Formula	Space group	System	Functional	Result	experiment
Y<sub>3</sub>AsN<sub>4</sub>	R3m	-	r²SCAN	incompressibility 138 GPa	-
Si<sub>3</sub>P<sub>4</sub>	C2/m	-	HSE06	theoretical energy gap 1.26 eV	-
ZnB4N4	P-3m1	-	r2SCAN+rVV10	1550 nm reflectivity contrast between light polarizations 84 points	-
C14H3F4	P-6	compare: mixture	RPBE against the same mixture relaxed again	RPBE formation energy with respect to the mixture of competing phases 51 meV atom⁻¹	-
KPrSnSe<sub>3</sub>	P3m1	-	r2SCAN+rVV10	incompressibility 39 GPa	-
KSbS<sub>2</sub>	C2/c	-	DD-RSH-CAM with spin-orbit coupling	theoretical energy gap 2.00 eV	-
CuGaSi<sub>2</sub>As<sub>4</sub>	I-4	-	HSE06	highest Γ-point phonon frequency without LO–TO splitting (HSE06) 406 cm-1; band strength A of the most intense infrared absorption with the HSE06 hybrid functional 531 km/mol per formula unit; HSE06 total integrated infrared absorption intensity per unit volume 7.46 km/mol per Å³; relative contribution of the most intense peak to the total infrared intensity at the HSE06 level 42 %; frequency ω of the mode with the highest IR intensity at the HSE06 level 406 cm-1	-
Rb<sub>2</sub>Ge<sub>2</sub>O<sub>3</sub>	I2<sub>1</sub>3	-	r2SCAN+rVV10	G 20 GPa; modulus of elasticity 51 GPa	-
Pt16Sn16S15	R3	temperature: 600, grain: 50	r²SCAN	κ<sub>L</sub> along the highest-κ direction at 600 K (r2SCAN, BTE) 2.98 W m⁻¹ K⁻¹; κ<sub>L</sub> (avg., isotopically pure, 600 K, r2SCAN-BTE) 2.59 W m⁻¹ K⁻¹; fractional four-phonon contribution to the inverse lifetime of heat-carrying phonons at 600 K from Boltzmann transport theory at the r2SCAN level 6.1 %; cutoff MFP giving half of the total lattice thermal conductivity at 600 K by the BTE with the r2SCAN meta-GGA 82.8 nm; κ<sub>L</sub> along a at 600 K (BTE, r2SCAN) 2.37 W m⁻¹ K⁻¹; κ<sub>lat</sub>,b (600 K, BTE, r2SCAN) 2.37 W m⁻¹ K⁻¹	-
ZrBeC	P6<sub>3</sub>/mmc	-	r²SCAN	electrical resistivity due to phonon scattering at 300 K in the direction of highest conductivity, calculated with r²SCAN 6.80 micro-ohm cm; ρ<sub>max</sub>/ρ<sub>min</sub> over crystal directions in r2SCAN 1.27; electrical resistivity due to phonon scattering at 77 K, calculated with Ziman's formula and the r2SCAN functional 0.45 micro-ohm cm; relative temperature coefficient of the electron-phonon resistivity, d(ln ρ)/dT, at 300 K 0.473 % per K; τ<sub>Drude</sub> (300 K, r2SCAN) 34.7 fs; unscreened plasma frequency ω<sub>p</sub> from the r²SCAN functional 4.39 eV	-
CrHf<sub>2</sub>Ge<sub>2</sub>TaN<sub>8</sub>	P222<sub>1</sub>	-	PBEsol	net spin moment 0.00 μB per atom	-
Mg<sub>5</sub>Al<sub>6</sub>O<sub>14</sub>	Pmma	-	r²SCAN	incompressibility 182 GPa	-
Sc<sub>3</sub>SeS<sub>2</sub>	Fddd	-	r²SCAN	G 55 GPa; modulus of elasticity 140 GPa	-
LuAsO<sub>4</sub>	I4<sub>1</sub>/amd	temperature: 300	Boltzmann equation in PET-MAD, on a structure that the potential relaxed and DFT didn't	coherence (tunnelling) conductivity normalised to total κ<sub>L</sub> at 300 K (BTE, MLIP force constants) 2.92 %; MLIP-BTE ratio of four-phonon to total scattering for heat-conducting modes at T = 300 K 4.9 %; κ-weighted median phonon MFP (MLIP, BTE, 300 K) 47.5 nm; lattice contribution to the a-axis thermal conductivity at 300 K (MLFF + BTE) 8.19 W m⁻¹ K⁻¹; BTE-calculated LTC along the b axis at 300 K using a machine-learning force field (MLFF) 8.19 W m⁻¹ K⁻¹; c-axis phonon thermal conductivity κ<sub>ph</sub> at T = 300 K (Boltzmann transport equation, MLFF) 12.17 W m⁻¹ K⁻¹	-
Al<sub>2</sub>GeO<sub>5</sub>	C2/c	-	HSE06	theoretical energy gap 6.26 eV	-
ZnGeF<sub>6</sub>	R-3	-	r²SCAN	enthalpy of formation -2.65 eV atom⁻¹	-
PdPo<sub>7</sub>O<sub>16</sub>	P-1	-	r²SCAN	enthalpy of formation -0.97 eV atom⁻¹	-
Ti<sub>3</sub>Po<sub>2</sub>O<sub>10</sub>	Pbcn	-	HSE06	volume per atom 11.5 Å³/atom	-
Cs<sub>2</sub>TlGaTe<sub>4</sub>	C2/c	-	r²SCAN	net spin moment 0.00 μB per atom	-
CsRhTe2	R-3m	carriers: electrons	PBEsol, with HSE06's band energies	DOS effective mass m*<sub>d</sub> of electrons with HSE06 band energies 0.94 mₑ	-
Mg<sub>2</sub>Pd	P6<sub>2</sub>22	(11-20)-oriented surface	r²SCAN	surface energy γ 0.98 J/m^2	-
Ba<sub>3</sub>PbS<sub>4</sub>	Pm-3m	-	r2SCAN+rVV10	density 5.00 g/cc; decomposition energy ΔE<sub>d</sub> (compound minus competing phases) 17 meV atom⁻¹; atomisation energy per atom 4.75 eV atom⁻¹	-
fluorite CdF<sub>2</sub>	Fm-3m	-	r²SCAN	theoretical energy gap 3.79 eV	band gap = 8.0 eV (cubic fluorite)
NbS<sub>3</sub>Cl	P2/m	NSP calculation	r2SCAN+rVV10	theoretical energy gap 1.27 eV	-